{"compound": "La3Mg3TlIn2", "space_group": "P-62m", "method": "DFT (r2SCAN)", "magnitude of e²qQ/h at the In site [MHz]": 167, "In NQR frequency ν_NQR (highest line) [MHz]": 27.8}
{"compound": "Ti3NiRhIrGa3", "space_group": "P-6", "method": "DFT (r2SCAN)", "magnitude of e²qQ/h at the Ni site [MHz]": 5.23, "Ni NQR frequency ν_NQR (highest line) [MHz]": 2.62, "zz component of the Rh electric-field-gradient tensor in its principal axis system [×10²¹ V/m²]": 11.0, "η_Q(Rh)": 0.00, "zz component of the Ga electric-field-gradient tensor in its principal axis system [×10²¹ V/m²]": 5.63, "η_Q(Ga)": 0.33}
{"compound": "ZrCoP", "space_group": "P63/mmc", "method": "DFT (r2SCAN)", "magnitude of e²qQ/h at the Co site [MHz]": 26.6, "Co NQR frequency ν_NQR (highest line) [MHz]": 5.71, "zz component of the P electric-field-gradient tensor in its principal axis system [×10²¹ V/m²]": 3.20, "η_Q(P)": 0.00}
{"compound": "NaCaTaO4", "space_group": "Cmcm", "method": "DFT (r2SCAN)", "magnitude of e²qQ/h at the Ca site [MHz]": 2.02, "Ca NQR frequency ν_NQR (highest line) [MHz]": 0.395, "zz component of the Ta electric-field-gradient tensor in its principal axis system [×10²¹ V/m²]": -6.69, "η_Q(Ta)": 0.88, "magnitude of e²qQ/h at the Ta site [MHz]": 513, "Ta NQR frequency ν_NQR (highest line) [MHz]": 101}